Calculations on rhombohedral MgCN2 (magnesium cyanamide) (R-3m) (-1% uniaxial strain along [0001]) with QSGW yield a theoretical VBM–CBM gap of 7.11 eV.
With mBJ, we obtain for trigonal Au1 La1 Mg1 P2 (P3m1) a conduction-band effective mass of 0.59 mₑ.
Calculations on monoclinic Bi1 Ga1 In2 P2 (Cm) with WC yield a density of electronic states g(E) within roughly 0.2 eV on either side of the Fermi level of 0.060 states/eV per atom.
With rVV10, we obtain for trigonal Ge1 In2 O6 Zn1 (P-3m1) an average volume per atom of 13.0 Å³/atom.
Calculations on tetragonal Bi1 Co2 Ga1 Nb2 (I-42d) with PET-OMat-S (machine-learned potential) yield an elastic constant C44 of 56.16 GPa, a highest phonon frequency at q = 0 for the cell used in the calculation of 268.1 cm⁻¹, a Poisson's ratio from the Hill-averaged bulk and shear moduli of 0.298, a polycrystalline P-wave velocity of 5.060 km/s, a transverse acoustic velocity vT in polycrystalline form of 2.713 km/s and a Debye temperature (elastic) of 348.3 K.
Calculations on cubic Ca6 Ge2 O1 (Fm-3m) with r2SCAN yield a formation energy from the elements of -1.12 eV atom⁻¹.
Calculations on monoclinic C1 Ti1 W1 (Cm) with r2SCAN yield a formation energy from the elements of -0.55 eV atom⁻¹.
Calculations on RbKF2 (Fm-3m) with HSE06 yield an average volume per atom of 18.4 Å³/atom.